First-principles data

When the point defect Ge<sub>Co</sub> in CoSi<sub>2</sub> (cobalt disilicide) [Fm-3m] is calculated with DFT-r2SCAN (remark: not checked against measurements), the E<sub>f</sub> − E<sub>f</sub>,min for Ge sites, Co-rich limit bounded by zero native defect formation energy is 1.19 eV, the E<sub>f</sub> − E<sub>f</sub>,min for Ge sites, Si-rich limit bounded by zero native defect formation energy is 0.00 eV and the formation energy relative to the most stable Ge site, at the midpoint of the chemical potential range is 0.49 eV.